formula	space group	case	method	remark	E_min of H ions to transfer Ed (any surviving defect) [eV]	E_min of He ions to transfer Ed (any surviving defect) [eV]	E_min of B ions to transfer Ed (any surviving defect) [eV]	E_min of F ions to transfer Ed (any surviving defect) [eV]	E_min of Ar ions to transfer Ed (any surviving defect) [eV]	E_min of As ions to transfer Ed (any surviving defect) [eV]
aluminum arsenide	F-43m	recoil event initiated on the arsenic sublattice, PKA coordinated by 4 Al, 144-atom supercell, 0 K, recoil direction [0.32 -0.48 1], 26° from the direction to a bonded neighbor, impact parameter 1.1 Å with the Al atom 2.2 Å ahead	r2SCAN molecular dynamics	not checked against measurements; from the kinematics of one head-on collision with a free atom	344	93.5	40.8	27.9	19.8	18.0
GaP	F-43m	recoiling P atom, bonded to 4 Ga, 144-atom cell at 0 K, kicked about 3° off [110], 33° from pointing at a bonded neighbour, on a line that passes 0.2 Å from the P atom 3.9 Å ahead	r2SCAN molecular dynamics	not checked against measurements; from the kinematics of one head-on collision with a free atom	123	37.0	19.6	15.9	15.2	18.1